According to ωB97M-V//r2SCAN+rVV10, MoO2Cl2 adsorbed on a full inhibitor layer of acetic acid (bound by AcOH + OH* → C2H3O2* + H2O; 3.4 per nm²), less one molecule per cell, on amorphous SiO₂ with 4.1×10¹⁴ OH/cm² (1.45 nm² supercell) (remark: not checked against measurements; one patch of a glass that a learned potential made; the slab has a lower form) has an energy change on adsorption of the intact molecule (negative if bound) of -0.86 eV.